Calculated properties

crystal  case  theory  mean distance from Si to 3 O neighbours (for the defect's Si) [Å]
zircon-type HfSiO4  pair made of Y substituting for Hf and Si on the Hf site (YHf–SiHf), C1-symmetric defect with net charge -2  PBEsol at r2SCAN's lattice  1.768